[DFT-r2SCAN] Hf₂₉TiO₃₂N₁₈ (Cm), neutral vacancy on the N sublattice, N-rich conditions: ΔE_f = 4.38 eV
[DFT-r2SCAN] intermetallic NiPt₂ (Pnma), neutral vacancy on the Ni sublattice, Ni-rich conditions: ΔE_f = 1.14 eV